Simulation summary

GGA-PBEsol run on BaAlSi (P-6m2), (11-20) facet, 4.3 Å thick layer finished: surface energy σ = 0.9 J m-2
GGA-PBEsol run on monoclinic KO3Cl, neutral Cl-site vacancy, relative to the pure elements, supercell of 40 atoms finished: defect formation energy = 1.6 eV
PET-OMat-S (machine-learned potential) run on Zn2STe (P3m1), (11-20) surface, 6.1 Å film finished: surface energy σ = 0.2 J m-2
SevenNet-0 (machine-learned potential) run on HfZrTiGeO8 (I-4) finished: bulk modulus = 200 GPa